DFT results

Nb$_{2}$MoRu (P4/mmm, no. 123), Nb$_\text{Ru}$ (q = 0) center, 32-atom simulation cell, with respect to the elemental phases | r2SCAN | ΔE$_{f}$: 0.66 eV
Ba2NiP (R3m), neutral Ni-on-P antisite, 28-atom cell, from the pure elements | HSE06 (remark: doubtful: it includes the strain energy of another functional's geometry) | ΔE$_{f}$: 3.00 eV
MoSi$_{2}$O$_{6}$ (C2/c, no. 15), Cu$_\text{i}$ (q = 0) center, 36-atom simulation cell, with respect to the elemental phases | r2SCAN | ΔE$_{f}$: 0.94 eV
HfPdSi (P21/m), neutral Si vacancy (next to 6 Hf and 3 Pd), 36-atom cell, from the pure elements | HSE06 (remark: doubtful: it includes the strain energy of another functional's geometry) | ΔE$_{f}$: 3.87 eV
TaTi$_{3}$Si$_{2}$Ge$_{2}$ (Pmm2, no. 25), V$_\text{Si}$ (q = 0) center (site 2 of 2), 32-atom simulation cell, with respect to the elemental phases | r²SCAN+SOC (remark: doubtful: it includes the strain energy of another functional's geometry) | ΔE$_{f}$: 2.13 eV
La$_{3}$Ag$_{3}$In (P$\bar{1}$, no. 2), B$_\text{i}$ (q = 0) center, 28-atom simulation cell, with respect to the elemental phases | r²SCAN+D3(BJ)-ATM | ΔE$_{f}$: 0.50 eV
Ca$_{2}$TiO$_{4}$ (Fddd, no. 70), Ca$_\text{i}$ (q = 0) center, 28-atom simulation cell, with respect to the elemental phases | vdW-DF-cx (remark: doubtful: it includes the strain energy of another functional's geometry) | ΔE$_{f}$: 2.62 eV
Cd$_{2}$Zn$_{5}$S$_{7}$ (R3m, no. 160), H$_\text{i}$ (q = 0) center, 42-atom simulation cell, with respect to the elemental phases | PET-OMat-S (machine-learned potential) | ΔE$_{f}$: 1.51 eV
NaCdSbS$_{3}$ (C2/c, no. 15), V$_\text{Cd}$ (q = 0) center (site 1 of 2), 24-atom simulation cell, with respect to the elemental phases | PBEsol | ΔE$_{f}$: 2.96 eV
LiTi$_{3}$O$_{6}$ (R3, no. 146), V$_\text{Ti}$ (q = 0) center (site 2 of 3), 40-atom simulation cell, with respect to the elemental phases | PBEsol | ΔE$_{f}$: 2.88 eV
BaNi3Zn2 (P6/mmm), neutral Zn vacancy, 36-atom cell, from the pure elements | r2SCAN | ΔE$_{f}$: 1.52 eV
La$_{2}$Cu$_{2}$GeSn (P$\bar{6}$m2, no. 187), Ge$_\text{Sn}$ (q = 0) center, 24-atom simulation cell, with respect to the elemental phases | HSE06 (remark: doubtful: it includes the strain energy of another functional's geometry) | ΔE$_{f}$: -0.22 eV